Simulation summary

When polar orthorhombic (Pca21) ZrO2 with Gd on 12.5% of the cation sites, Si on 6.25% of the cation sites and compensating vacancies on 3.12% of the O sites (stress-free, one quasi-random Zr26Gd4Si2O62 cell, single domain, axis 1 the long one and 3 along the polarization as counted from fluorite) is calculated with HSE (remark: not checked against measurements; the polar phase is strongly distorted), the elastic stiffness coefficient c44 (Voigt notation) is 59 GPa, the elastic stiffness coefficient c55 (Voigt notation) is 54 GPa and the elastic stiffness coefficient c66 (Voigt notation) is 82 GPa. When the reaction Ru(cymene)* → Ru* + cymene* on Ru(10-15) (cymene: p-cymene) is calculated with RPBE//rev-vdW-DF2 (remark: DFT didn't follow the whole path; an earlier saddle may be higher), the forward activation barrier from the adsorbed reactant is 1.26 eV.